Simulation summary

| Formula | System | Theory | Remark | Mean θ_tilt (tail axis to surface normal) [°] |
|---|---|---|---|---|
| pristine m-WO₃(001) | ordered monolayer of the alcohol C18H38O (R-OH → RO* + H*, R = octadecyl, H* on a surface anion), molecular coverage 3.69 nm⁻², 2 per periodic cell | rev-vdW-DF2 | this kind of calculation missed its lab check; such tilts were far too large; protons moved, so the layer isn't quite the equation's product | 49 |
| bare monoclinic HfO2(001) | ordered monolayer of the sulfonic acid C4H10O3S (R-SO3H → RSO3* + H*, R = butyl, H* on a surface anion), 2.53 molecules per nm², 2 per cell | rev-vdW-DF2 | this kind of calculation missed its lab check; such tilts were far too large; includes a rearrangement of the surface | 51.5 |
| bare Ru(0001) | ordered monolayer of the carboxylic acid C13H10O2 (R-COOH → RCOO* + ½ H2, R = biphenyl-4-yl), 4.54 molecules per nm², 2 per cell | rev-vdW-DF2 | this kind of calculation missed its lab check; such tilts were far too large | 2.5 |
| bare Cu(111) | ordered monolayer of the carboxylic acid C5H10O2 (R-COOH → RCOO* + ½ H2, R = butyl), 5.21 molecules per nm², 2 per cell | rev-vdW-DF2 | this kind of calculation missed its lab check; such tilts were far too large | 29.5 |
| hydroxyl-covered (0001) plane of α-phase Al₂O₃ with 15.3 × 10¹⁴ bridging OH groups per cm² | ordered monolayer of the silanetriol C12H12O3Si (O-H* + R-Si(OH)3 → O-Si(OH)2R* + H2O, R = biphenyl-4-yl), molecular coverage 5.11 nm⁻², 2 per periodic cell | rev-vdW-DF2 | this kind of calculation missed its lab check; such tilts were far too large; the silanes aren't cross-linked | 12.5 |
| bare (111) surface of Cu₂O | ordered monolayer of the phosphonic acid C12H11O3P (R-PO(OH)2 → RPO3H* + H*, R = biphenyl-4-yl, H* on a surface anion), molecular coverage 4.84 nm⁻², 3 per periodic cell | rev-vdW-DF2 | this kind of calculation missed its lab check; such tilts were far too large; a non-stoichiometric surface may be more stable; not every molecule is bonded to the surface; protons moved, so the layer isn't quite the equation's product; includes a rearrangement of the surface | 15.3 |
| clean gold (111) surface | ordered monolayer of the carboxylic acid C9H18O2 (R-COOH → RCOO* + ½ H2, R = octyl), molecular coverage 3.92 nm⁻², 2 per periodic cell | rev-vdW-DF2 | this kind of calculation missed its lab check; such tilts were far too large; without the herringbone reconstruction | 46.5 |
| clean TiO₂ anatase (101) | ordered monolayer of the phosphonic acid C11H25O3P (R-PO(OH)2 → RPO3H* + H*, R = undecyl, H* on a surface anion), molecular coverage 3.45 nm⁻², 2 per periodic cell | rev-vdW-DF2 | this kind of calculation missed its lab check; such tilts were far too large | 53 |